Calculated properties

SrSi6N8 in Imm2
functional: r2SCAN with HSE06 band edges
remark: only lower bounds
p-type Fermi-level pinning energy relative to the valence band maximum: 0.88 eV
n-type Fermi-level limit below the conduction band edge: 0.15 eV

Rb2NaAl6F21 in C2, F vacancy, site 4c at 0.14 0.72 0.12
functional: DD-RSH-CAM
remark: By its imaginary polar vibration the perfect crystal would distort at 0 K, and these numbers are for the undistorted form
ε(0/+) − Ev: 10.97 eV
Ec − ε(0/+): 3.60 eV
ε(−/0) − Ev: 11.95 eV
Ec − ε(−/0): 2.63 eV

Li2Mg2(SO4)3 in Pbcn, C on O's site, site 8d at 0.18 0.17 0.74
functional: HSE
ε(0/+) − Ev: 3.50 eV
Ec − ε(0/+): 4.27 eV
ε(−/0) − Ev: 5.11 eV
Ec − ε(−/0): 2.66 eV
ε(2−/−) − Ev: 5.56 eV
Ec − ε(2−/−): 2.20 eV

monoclinic HfO2 in P21/c, Sn on Hf's site next to interstitial N
functional: HSE
remark: shallow levels aren't counted
min. stable charge state: -3 e